crystal, symmetry, system, functional, remark, result, expt.
cubic Cr2Mo, Fd-3m, -, GGA-PBE, -, density 8.395 g/cm³; mean distance to the nearest neighbour 2.548 Å; lattice constant a 6.814 Å; mean distance from the Mo site to its 16 nearest neighbours 2.856 Å, -
CaCdCo2Al8, Cmmm, -, GGA-PBE, -, density 3.716 g/cm³; mean distance to the nearest neighbour 2.529 Å; lattice constant a 7.950 Å; lattice constant b 14.39 Å; lattice constant c 3.799 Å; mean distance from the Cd site to its 2 nearest neighbours 2.508 Å, -
rhombohedral Ga2CO, R-3m, -, GGA-PBEsol, -, density 6.810 g/cm³; mean distance to the nearest neighbour 2.132 Å; lattice constant a 3.080 Å; lattice constant c 14.91 Å; mean distance from the Ga site to its 6 nearest neighbours 2.172 Å, -
orthorhombic SnHf3O8, I212121, -, r2SCAN meta-GGA, -, density 7.831 g/cm³; mean distance to the nearest neighbour 2.045 Å; lattice constant a 5.615 Å; lattice constant b 10.52 Å; lattice constant c 11.23 Å, -
orthorhombic Nb2ZrPb3O9, Cmm2, -, GGA-PBE, -, density 8.224 g/cm³; mean distance to the nearest neighbour 2.149 Å; lattice constant a 5.891 Å; lattice constant b 17.39 Å; lattice constant c 4.109 Å; mean distance from the Nb site to its first shell of neighbours 2.014 Å, -
cubic strontium disilicide (SrSi2), P4132, +2.25% biaxial strain in the (001) plane, GGA-PBEsol, -, density 3.414 g/cm³; mean distance to the nearest neighbour 2.661 Å; shortest distance from Si to its first shell of neighbours 2.392 Å; longest distance from Si to its first shell of neighbours 2.401 Å; strain normal to the (001) plane -2.440 %, "unstrained SrSi2 (cubic, P4332): density 3.35 g/cm³"
B1 zinc selenide, -, -, GGA-PBEsol, -, density 6.526 g/cm³; mean distance to the nearest neighbour 2.638 Å; lattice constant a 5.277 Å; mean distance from the Se site to its 6 nearest neighbours 2.638 Å, ZnSe (F-43m): density 5.16 g/cm³
hexagonal TaSc2AsN4, P-6m2, -, GGA-PBE, -, density 7.340 g/cm³; mean distance to the nearest neighbour 2.234 Å; lattice constant a 3.122 Å; lattice constant c 10.77 Å; mean distance from the As site to its 6 nearest neighbours 2.325 Å, -
tetragonal NbTi2N3, I4/mmm, -, GGA-PBEsol, -, density 6.557 g/cm³; mean distance to the nearest neighbour 2.093 Å; lattice constant a 3.023 Å; lattice constant c 12.78 Å; mean distance from the Nb site to its 6 nearest neighbours 2.148 Å, -
hexagonal iron ditelluride (FeTe2), P63/mmc, -, rev-vdW-DF2, -, density 7.307 g/cm³; mean distance to the nearest neighbour 2.606 Å; lattice constant a 3.592 Å; lattice constant c 12.65 Å; shortest distance from Fe to another atom 2.606 Å, "FeTe2 (marcasite, Pnnm): density 8.07 g/cm³ (from X-ray cell)"
trigonal MoCrSnSe6, P3m1, -, rev-vdW-DF2, -, density 6.224 g/cm³; mean distance to the nearest neighbour 2.591 Å; lattice constant a 3.590 Å; lattice constant c 17.70 Å; mean distance from the Cr site to its 6 nearest neighbours 2.502 Å, -
rhombohedral CdCo4Fe2Si, R-3m, -, GGA-PBEsol, -, density 8.729 g/cm³; mean distance to the nearest neighbour 2.358 Å; lattice constant a 4.011 Å; lattice constant c 19.98 Å; mean distance from the Cd site to its 14 nearest neighbours 2.688 Å, -
rhombohedral ZnSnSSe, R3m, -, GGA-PBEsol, -, density 5.124 g/cm³; mean distance to the nearest neighbour 2.510 Å; lattice constant a 3.840 Å; lattice constant c 22.47 Å; mean distance from the Zn site to its 6 nearest neighbours 2.822 Å, -
tetragonal BiAlPb2O6, P4/mmm, -, DFT-LDA, doubtful, density 9.764 g/cm³, -
dhcp cobalt, -, -, GGA-PBEsol, -, density 9.418 g/cm³; mean distance to the nearest neighbour 2.443 Å; lattice constant a 2.455 Å; lattice constant c 7.960 Å; shortest distance from Co to another atom 2.443 Å, "Co (hexagonal, P63/mmc): density 8.83 g/cm³"
hexagonal Mn2ZrHfSi2, P-62m, -, GGA-PBE, -, density 7.854 g/cm³; mean distance to the nearest neighbour 2.545 Å; lattice constant a 6.511 Å; lattice constant c 7.528 Å; mean distance from the Mn site to its 4 nearest neighbours 2.488 Å, -
monoclinic Zr3CN2, C2/m, -, r2SCAN meta-GGA, -, density 6.994 g/cm³; mean distance to the nearest neighbour 2.295 Å; lattice constant a 10.36 Å; lattice constant b 4.622 Å; lattice constant c 6.558 Å; β of the conventional cell 108.4 °, -
beta′-ZnAg, -, -, GGA-PBEsol, -, density 9.495 g/cm³; mean distance to the nearest neighbour 2.700 Å; lattice constant a 3.118 Å; mean distance from the Ag site to its 8 nearest neighbours 2.700 Å, "a = 3.16 Å (β', CsCl type, 298 K)"
HfW5N6, P-6m2, -, GGA-PBEsol, -, density 15.94 g/cm³; mean distance to the nearest neighbour 2.155 Å; lattice constant a 2.911 Å; lattice constant c 16.78 Å; mean distance from the W site to its 6 nearest neighbours 2.168 Å, -
SiGeO4, P-421m, -, GGA-PBEsol, -, density 5.240 g/cm³; mean distance to the nearest neighbour 1.801 Å; lattice constant a 4.319 Å; lattice constant c 5.596 Å; mean distance from the Si site to its 6 nearest neighbours 1.804 Å, -
vacancy-ordered double perovskite Rb2TiCl6, Fm-3m, -, GGA-PBEsol, -, density 2.963 g/cm³; mean distance to the nearest neighbour 2.595 Å; lattice constant a 9.889 Å; mean distance from the Ti site to its 6 nearest neighbours 2.337 Å, "density 2.92 g/cm³ (298 K), a = 9.92 Å (K2PtCl6 type)"
hexagonal Cu5Cd, P6/mmm, -, r2SCAN meta-GGA, -, density 8.638 g/cm³; mean distance to the nearest neighbour 2.498 Å; lattice constant a 4.832 Å; lattice constant c 4.089 Å; mean distance from the Cd site to its 18 nearest neighbours 3.040 Å, -
HgSiSb2, R3m, -, GGA-PBE, -, density 6.104 g/cm³; mean distance to the nearest neighbour 2.666 Å; lattice constant a 4.501 Å; lattice constant c 21.96 Å; mean distance from the Hg site to its 4 nearest neighbours 2.786 Å, -
trigonal NbPbAsO6, P312, -, GGA-PBE, -, density 6.138 g/cm³; mean distance to the nearest neighbour 1.970 Å; lattice constant a 5.212 Å; lattice constant c 5.416 Å; mean distance from the Nb site to its 6 nearest neighbours 2.003 Å, -
tetragonal W2TiN3, I4/mmm, -, r2SCAN meta-GGA, -, density 12.37 g/cm³; mean distance to the nearest neighbour 2.099 Å; lattice constant a 2.864 Å; lattice constant c 14.98 Å; mean distance from the Ti site to its 6 nearest neighbours 2.305 Å, -
cubic spinel Ge2SiN4, -, -, GGA-PBEsol, -, density 5.761 g/cm³; mean distance to the nearest neighbour 1.857 Å; lattice constant a 8.087 Å; shortest distance from Si to another atom 1.803 Å, -
MnZn, Pm-3m, +1% biaxial strain in the (110) plane, GGA-PBEsol, -, density 7.748 g/cm³; mean distance to the nearest neighbour 2.545 Å; shortest distance from Zn to its first shell of neighbours 2.545 Å; longest distance from Zn to its first shell of neighbours 2.572 Å; strain normal to the (110) plane -0.573 %, -
monoclinic ReNbS2Te2, Pm, -, PBE+D3(BJ), -, density 7.873 g/cm³; mean distance to the nearest neighbour 2.524 Å; lattice constant a 5.964 Å; lattice constant b 3.211 Å; lattice constant c 13.23 Å; β of the conventional cell 94.76 °, -
beta-HgS, F-43m, -, GGA-PBEsol, -, density 7.583 g/cm³; mean distance to the nearest neighbour 2.548 Å; lattice constant a 5.885 Å; mean distance from the Hg site to its 4 nearest neighbours 2.548 Å, "density 7.7 g/cm³ (metacinnabar (α', cubic)), a = 5.84 Å (β, zincblende, 298 K)"
tetragonal SnZnSe2, P4mm, -, rev-vdW-DF2, -, density 5.391 g/cm³; mean distance to the nearest neighbour 2.636 Å; lattice constant a 5.067 Å; lattice constant c 16.41 Å; mean distance from the Se site to its 4 nearest neighbours 2.716 Å, -
RuBN2, P-6m2, -, rVV10, -, density 4.744 g/cm³; mean distance to the nearest neighbour 1.754 Å; lattice constant a 3.037 Å; lattice constant c 6.129 Å; mean distance from the Ru site to its 3 nearest neighbours 1.754 Å, -
trigonal Sn6AgCoAu4, P3m1, -, GGA-PBEsol, -, density 10.85 g/cm³; mean distance to the nearest neighbour 2.722 Å; lattice constant a 4.224 Å; lattice constant c 16.52 Å; mean distance from the Co site to its 8 nearest neighbours 2.623 Å, -